DFT results

formula	symmetry	system	functional	calculated E_g [eV]
tetragonal Ni2Cu	I41/amd, tetragonal	(001) surface, 5.2 Å thin film	HSE06	0.00